Calculated properties

- clean Ru(0001) surface, reaction Ru(acac)2(CO)2 → C12H13O6Ru* + H* (by C-H scission; Ru(acac)2(CO)2 = bis(acetylacetonato)dicarbonylruthenium), 1.57 nm² cell: optB88-vdW//r2SCAN+rVV10 (remark: r2SCAN+rVV10 missed its lab check on barriers) E_TS relative to the separated reactants -2.57 eV